a single Co adatom on one layer of pseudomorphic Co on Ru(0001)
functional: GGA-PBEsol
remark: it's partly embedded in the top layer; the added element's arrangement is assumed
distance to the nearest Co atom (at its lowest site): 2.17 Å
height above the clean surface's outermost atom (at its lowest site): 0.89 Å
magnitude of its Hirshfeld spin moment (at its lowest site): 1.85 μB